HISS run on an O vacancy near the interface of amorphous Al2O3 on amorphous InGaZn4O7, 0.4 Å into the amorphous Al2O3 from interface 2, at a site bonded to 2 Al + 1 In (remark: one site in one model; one charge is only metastable; a nearby site is lower; a lower state of another sort isn't counted; includes a wider rearrangement of the stack; not converged with the cell's size; an unsure charge correction; a lower structure may be missing; the same calculation in HSE06 missed its lab check) finished: +2/+1 CTL referenced to the VBM of amorphous InGaZn4O7 = 4.69 eV, +2/0 CTL referenced to the VBM of amorphous InGaZn4O7 = 3.72 eV
HSE06 run on interstitial O near the interface of amorphous HfO2 on amorphous InGaZn4O7, 7.1 Å into the amorphous InGaZn4O7 from interface 1, bonded to 1 In + 1 O + 1 Zn at charge 0, bonded to 1 Ga + 1 In + 1 Zn at charge -2 (remark: one site in one model; a metastable level; the defect moves or rebonds away from this site; not converged with the cell's size; this method missed its lab check) finished: -1/-2 CTL referenced to the VBM of amorphous InGaZn4O7 = 1.30 eV, E_c − E(-1/-2), amorphous InGaZn4O7 = 1.17 eV, -1/-2 CTL referenced to the VBM of amorphous HfO2 = 0.99 eV, E_c − E(-1/-2), amorphous HfO2 = 4.57 eV